{"compound": "wurtzite ZnO with Se on 2.08% of the anion sites", "system": "stress-free, Zn48O47Se cell, single domain", "method": "r²SCAN", "remark": "not checked against measurements", "piezoelectric tensor element e33 [C/m²]": 1.25, "piezoelectric tensor element e31 [C/m²]": -0.62, "piezoelectric tensor element e15 [C/m²]": -0.49, "piezoelectric stress constant e31,f of a clamped thin film [C/m²]": -1.25}
{"compound": "bare W(110) surface relative to amorphous SiO₂ with 4.1 OH nm⁻²", "system": "initial uptake of HfCl4 after the inhibitor benzotriazole (100 Pa; a layer with a one-molecule gap in each cell wherever it stays), at 10 Pa precursor", "method": "transition-state theory on r2SCAN+rVV10 (no better than guessing on published processes)", "remark": "this method missed its lab check on sticking probabilities; first steps on ideal surfaces, not a film's selectivity; one patch of a glass that a learned potential made; the slab has a lower form; this approach missed its lab check on selectivity; uptake on SiO2 may be too low; uptake on W(110) may be too high", "base-10 logarithm of the uptake rate on W(110) relative to SiO₂ at 150 °C": 0.0, "base-10 logarithm of the uptake rate on W(110) relative to SiO₂ at 350 °C": 2.1}
{"compound": "Ir", "space_group": "Fm-3m", "system": "Li on Ir's site", "method": "RPBE + defect scattering theory", "remark": "spin-orbit coupling would change it", "Δρ0/c in the dilute limit [μΩ cm per at.%]": 4.03}
{"compound": "bond-breaking step MoO₂Cl₂* → MoOCl₂* + O* on oxygen-precovered molybdenum (321), 10.8 O nm⁻²", "system": "surface cell area 1.11 nm²", "method": "harmonic transition-state theory on rev-vdW-DF2", "remark": "this method missed its lab check on clean surfaces' barriers; the layer rearranges into a higher form than its reference, and a lower one may exist; an adsorbed state may be short-lived; the barrier may be far too high, as the path may not begin at the reactant's lowest pose; the saddle has no imaginary mode on a rigid slab; an earlier saddle may be higher; may be too fast, as any rise to the separated fragments isn't counted", "log10 kf(200 °C) in s⁻¹": 4.9, "log10 kf(300 °C) in s⁻¹": 6.3, "log10 kf(400 °C) in s⁻¹": 7.3}
{"compound": "pristine Ru(0001)", "system": "tetrakis(tert-butoxo)hafnium adsorbed on a full inhibitor layer of acetic acid (bound by AcOH → C2H3O2* + ½ H2; 7.6 per nm²), cell footprint 1.57 nm², gas pressure set to 10 Pa", "method": "transition-state theory on r2SCAN+rVV10", "remark": "not checked against measurements; with estimated vibrations", "common logarithm of the fraction of sites occupied by the intact molecule at equilibrium at 250 °C, disregarding reactions": -10.7}
{"compound": "gas-phase ion-pair dissociation e⁻ + CHFCl₂ → CHFCl⁺ + Cl⁻ + e⁻", "method": "r2SCAN-D4//ωB97X-D3(BJ)", "remark": "not checked against measurements", "0 K thermochemical limit for the reaction [eV]": 8.24}
{"compound": "bare monoclinic-phase HfO₂ (1̄11) substrate", "system": "C atom (bonded to 2 O and C, and to O of the surface) of intact adsorbed acetic acid, θ = 0.76 nm⁻²", "method": "r2SCAN+rVV10", "remark": "at best metastable, as a reacted form is lower", "d_min(C–O) [angstrom]": 1.33, "maximum bond distance r_max(C–O) [angstrom]": 1.55, "bonded C–C distance [angstrom]": 1.51, "bond length between adsorbate C and surface O [angstrom]": 1.40, "height h above the top non-H atom of the adsorbate-free slab [angstrom]": 1.0}
{"compound": "4H-SiC", "space_group": "P6₃mc, No. 186", "system": "Mgᵢ, in the energetically most favorable arrangement on its migration route", "method": "GGA-PBEsol", "remark": "not checked against measurements", "lowest diagonal component of the elastic dipole tensor in its principal axes, for charge state +2 and a Fermi level at the valence band edge (positive if it swells the crystal) [eV]": 5.9, "second-largest principal value of the elastic dipole tensor Pij at q = +2 with the Fermi level at the valence band edge (positive sign for expansion) [eV]": 19.1, "largest eigenvalue of the defect force-dipole tensor at charge +2, with the Fermi level at the valence band edge (positive when the defect expands the lattice) [eV]": 19.1}